Calculated properties

| compound | symmetry | functional | result |
|---|---|---|---|
| Th3GeO8 | I-42m | r²SCAN | magnetic moment 0.00 μB per atom |
| Mn3Al4Cr2O12 | I41/amd | r2SCAN+U | formation energy -2.80 eV per atom |
| Zr3Pd4Bi4 | Cm | PBE | formation energy -0.53 eV per atom |
| RbBaPS4 | Pnma | DD-RSH-CAM with spin-orbit coupling | calculated band gap 4.29 eV |